Calculated properties

[RPBE on rescaled r²SCAN geometries] RuSi (Pm-3m), Ar trapped at a vacancy of Si, Ar next to 8 Ru and 6 Si (remark: not checked against measurements; the small cell strains the interstitial, raising its energy): interstitial Ar–vacancy binding energy without zero-point correction (positive = attractive) = 5.91 eV, Ar–vacancy binding energy (relative to interstitial Ar, positive for attraction, with r2SCAN ZPE correction) = 5.91 eV